- GeNiV (P21/m), (010)-oriented surface, 10.1 Å thick film: r2SCAN+rVV10 DOS within ~0.2 eV of E_F 0.742 states/eV per atom